Computed values

Formula  Symmetry  Case  Method  Remark  Result
clean monoclinic HfO$_{2}$(-111) slab  -  Hf atom (in C9H24HfN3; bonded to 3 N, and to 3 O of the surface) of the adsorbed product of the step Hf(NEtMe)4 → Hf(NEtMe)3* + NEtMe*, 0.76 nm⁻² coverage  HSE06 ΔSCF on r²SCAN+rVV10 geometries  its lab check passed, but had no case like this; the product may have lower forms; less sure for a transition metal in a compound  core-level Hf 4f7/2 binding-energy shift (relative to the substrate's own line) -0.37 eV
bare W(110)  -  reaction [S]* + Ru(tmm)(CO)3 → [S]Ru(tmm)(CO)2* + CO (Ru(tmm)(CO)3 = tricarbonyl(trimethylenemethane)ruthenium) at a full inhibitor layer of butanethiol (bound by BuSH → C4H9* + S* + ½ H2; 2.7 per nm²), 1.48 nm² cell  optB88-vdW//r²SCAN+rVV10  not checked against measurements  reaction energy (from the separated reactants to the adsorbed products) -0.19 eV; reaction energy (from the separated reactants to the separated products) 0.54 eV
HfF4 adsorbed on bare Mo(110)  -  coverage 0.89 per nm², intact  r²SCAN+rVV10  -  shortest bond from adsorbate Hf to surface Mo 2.80 Å; shortest bond from adsorbate F to surface Mo 2.17 Å; largest change in Hf-F bond length on adsorption 0.157 Å
gas-phase reaction BaF2 → BaF + F  -  -  PBE0-D3(BJ)  -  Ba-F distance to the leaving ligand in the reactant 2.206 Å; total Wiberg-Mayer bond order to the leaving ligand 0.26; relaxed force constant of the bond that breaks 183 N/m; Bader charge on the leaving ligand in the reactant -0.82 e; electronic dissociation energy to unrelaxed fragments 575 kJ/mol
gas-phase reaction Li(NEt2) → Li(NHEt) + C2H4  -  -  PBE0-D3(BJ)  not checked against measurements  reaction enthalpy at 298 K 100.9 kJ/mol; reaction entropy at 298 K and 1 bar 164 J/(mol K)
AlCu  C2/m, #12  chemical (antisite) disorder, chemical long-range order 0.76 on a scale from 0 for random to 1 for ordered  GGA-PBEsol  -  root-mean-square displacement of the atoms from their lattice sites 0.15 Å; largest principal strain against the perfect crystal at equal volume (in any cell, uncertain by up to 2 points) 0.9 %
otherwise clean Ge(001)-(2×1) surface  -  reaction SiH2* → Si* + H2(g) (elimination from an adsorbed fragment; the group's H leaves with one of its own H atoms) bridging neighbouring atoms of two dimers in one row (Ge and Ge), 2.56 nm² supercell  HSE06-D3(BJ)//r²SCAN+rVV10  not checked against measurements  reaction energy (to the separated products) 1.17 eV; reaction energy (to the adsorbed products, before desorption) 1.06 eV; desorption energy of the gaseous product 0.11 eV
two-atom system of uncharged Ne and Nb in free space  -  unrestricted formalism, lowest electronic state obtained  scalar-relativistic CCSD(T)  unlike r2SCAN's  net number of unpaired spins (1.4 Å apart) 3; net number of unpaired spins (1.5 Å apart) 3; net number of unpaired spins (1.6 Å apart) 3
an adatom of Au on free-standing monolayer InSe  -  -  rev-vdW-DF2  not checked against measurements  formation energy when neutral (from fcc Au) 2.03 eV
alpha-Al$_{2}$O$_{3}$  -  C$_\text{O}$ defect, charge state -2, free-carrier scattering neglected, defect concentration 1 × 10²⁰ cm⁻³, directionally averaged  HSE06 (partly with r²SCAN force constants) + T-matrix and Boltzmann transport  the same calculation in r2SCAN missed its lab check on dopants that give free carriers; the defect's scattering is probably a little low; the change in the bonds probably reaches beyond the atoms calculated  lattice thermal conductivity at 300 K (free paths limited by boundaries to 20 nm) 11.1 W/(m K); lattice thermal conductivity at 300 K (free paths limited by boundaries to 100 nm) 18.1 W/(m K); lattice thermal conductivity at 300 K (free paths limited by boundaries to 1000 nm) 27.0 W/(m K)
TiSi$_{2}$  Fddd, #70  W solute, chemical-potential range limited by precipitation of the pure elements or by vacancies forming spontaneously, without other compounds as competing phases  optB86b-vdW on r²SCAN geometries  the same calculation in r2SCAN missed its lab check  equilibrium activation energy of diffusion by Ti vacancies, from its most stable site (Ti-rich) 9.13 eV; equilibrium activation energy of diffusion by Ti vacancies, from its most stable site (Si-rich) 7.48 eV
SiO$_{2}$/Si$_{0.75}$Ge$_{0.25}$(110) strained to Si  -  O atom (bonded to 2 Si at 1.64 Å with an angle of 149°; 2.5 Å from the defect's centre; 2.9 Å into the amorphous SiO2 from the interface) at an O vacancy (charge 0; 0.9 Å into the amorphous SiO2 from the interface) in a stack  HSE  one small model of the interface  intrinsic-atomic-orbital (IAO) charge of O (ground state) -0.91 e
amorphous-phase InGaZnO$_{4}$  -  H atom (of a hydroxyl; nearest O at 0.983 and 1.70 Å; its O has Zn at 1.96 Å (which has 4 O), Zn at 2.14 Å (5 O), Ga at 2.30 Å (6 O)) at interstitial H (charge +1; as a hydroxyl; nearest metals Ga at 2.5 Å, Zn at 2.5 Å, Zn at 2.7 Å, Ga at 2.8 Å and Ga at 3.0 Å)  r²SCAN  such values missed their lab check, which had only other elements; a learned potential made the glass; includes a lasting rearrangement of the glass  quadrupole coupling C_Q of ²H 0.231 MHz; field-gradient asymmetry η 0.02
Si(100)-(2×1), with one H on each dimer atom  -  reaction Ru(tmm)(CO)3 → Ru(tmm)(CO)2* + CO (Ru(tmm)(CO)3 = tricarbonyl(trimethylenemethane)ruthenium), 1.18 nm² cell, gas at 10 Pa  transition-state theory on optB88-vdW//r²SCAN+rVV10  r2SCAN+rVV10 missed its lab check on sticking probabilities; with estimated vibrations  Arrhenius activation energy of the reaction from the adsorbed state (250 °C) 1.57 eV; log10 of the rate constant of the reaction from the adsorbed state in s⁻¹ (250 °C) -1.3; log10 of the reverse rate constant in s⁻¹ (250 °C) 4.2; log10 of the reaction probability per collision (250 °C) -14.3
dissociation of adsorbed CH$_{3}$CH(CH$_{3}$)NC(CH$_{3}$)NC(CH$_{2}$)CH$_{3}$ into adsorbed CH$_{3}$CH(CH$_{3}$)NC(CH$_{3}$)NC(CH)CH$_{3}$ and H on the Co/Si-terminated CoSi(100) surface  -  -  rev-vdW-DF2  not checked against measurements  reaction energy (each species adsorbed separately) 1.05 eV
Al  Fm-3m, #225  freestanding 0.69-nm-thick (111)-oriented thin film, slab of 3 atomic layers, ordered N adlayer (7.3 atoms/nm²) on the top surface  r²SCAN  -  height of N above the film's highest atom 0.28 Å; shortest distance from adsorbed N to Al 1.77 Å
a-SiO$_{2}$ with CH$_{3}$ bonded to surface Si at 4.1 groups/nm²  -  C atom (in a molecule with no bond to the surface; bonded to 3 H and O) of intact adsorbed Hf(MeCp)2Me(OMe), 0.69 nm⁻² coverage  r²SCAN on r²SCAN+rVV10 geometries  one small patch, and a learned potential made the glass  Bader charge of C (ground state) 0.59 e; Bader charge of C (with the core hole, counting its charge) -0.51 e; adsorbate's gain of Bader electrons with the core hole (which overstates the charge transfer) 0.04
gas-phase abstraction Ru(C2H5)Cp(CO)2 + NH2 → Ru(C2H4)Cp(CO)2 + NH3  -  -  r²SCAN-D4//ωB97X-D3(BJ)  the same calculation in ωB97M-V missed its lab check on transition metals' reaction enthalpies  reaction enthalpy at 298 K -70.7 kJ/mol
MoO$_{2}$I$_{2}$/MoSi$_{2}$(10-11) (hexagonal phase, Si termination)  -  -  rev-vdW-DF2  -  shortest bond from adsorbate Mo to surface Si 2.54 Å; shortest bond from adsorbate Mo to surface Mo 2.89 Å; shortest bond from adsorbate I to surface Si 2.55 Å; shortest bond from adsorbate O to surface Si 1.68 Å; shortest bond from adsorbate O to surface Mo 2.15 Å; longest Mo-I bond length within the adsorbate 3.02 Å
Al$_{9}$Sr$_{5}$  R-3m, #166  geometry optimized at the r²SCAN level  r²SCAN + Boltzmann transport with a constant mean free path  not checked against measurements  transverse orbital magnetoresistance Δρ/ρ (averaged over three axes, with field times mean free path at 100 T nm) 3.6 %; transverse orbital magnetoresistance Δρ/ρ (averaged over three axes, with field times mean free path at 1000 T nm) 100 %; longitudinal orbital magnetoresistance Δρ/ρ (averaged over three axes, with field times mean free path at 100 T nm) 2.0 %; longitudinal orbital magnetoresistance Δρ/ρ (averaged over three axes, with field times mean free path at 1000 T nm) 32 %
gaseous [Cu(iPr-amd)]2  -  name: (N,N'-diisopropylacetamidinato)copper dimer  ωB97M-V//ωB97X-D3(BJ)  not checked against measurements; the double hybrid and the other functionals disagree  vertical ionization energy 6.49 eV; adiabatic ionization energy 6.30 eV
a-Si$_{3}$N$_{4}$ with 4.3 F/nm² and 4.3 NH/nm²  -  reaction N-H* + RuO4 → N-RuO3(OH)*, surface cell area 1.16 nm²  optB88-vdW//r²SCAN+rVV10  r2SCAN+rVV10 missed its lab check on barriers; a lower path may exist; its edge-sharing tetrahedra may be unusually reactive; one patch of a glass that a learned potential made; the slab has a lower form  activation barrier (from the adsorbed state) 1.85 eV; transition-state energy (relative to the separated reactants) 1.23 eV
gaseous tantalum pentachloride (TaCl5)  -  Cl atom (bonded to Ta; Cl-Ta 2.27 Å; one of 3 alike), molecule in vacuo  r²SCAN ΔSCF on r²SCAN+rVV10 geometries  its lab check passed, but lacked some of these elements  core-level Cl 2p3/2 binding energy (from the vacuum level, calibrated to one measured line) 206.25 eV; core-level Cl 2p3/2 binding-energy shift (relative to Cl bonded to H in gaseous HCl) -1.14 eV; initial-state part of the Cl 2p3/2 shift (relative to Cl bonded to H in gaseous HCl) 0.59 eV; final-state (screening) part of the Cl 2p3/2 shift (relative to Cl bonded to H in gaseous HCl) -1.73 eV
Nb(CH3)3Cl2 adsorbed on Si-terminated NbSi2(10-12)  -  -  r²SCAN+rVV10//rev-vdW-DF2  the same calculation in rev-vdW-DF2 missed its lab check  adsorption energy (negative if bound) -1.68 eV; formation energy (against Nb(s), CH4(g), HCl(g) and H2(g)) -0.54 eV